Simulation summary

[r2SCAN+D4] MgO (Fm-3m), +3% shear strain between [110] and [001]: calculated band gap = 5.68 eV [lab value: unstrained MgO (magnesia, Fm-3m): band gap 7.8 eV]
[DFT-HSE06] tetragonal AlScN2 (P-4m2), constrained to the GaAlN2 lattice: calculated band gap = 3.15 eV
[DFT-PBE] Nb2CP MAX phase: calculated band gap = 0.00 eV
[TPSS] hexagonal SiSn (P-6m2) (remark: doubtful: the gap is so narrow that the bands may be crossed or inverted): calculated band gap = 0.12 eV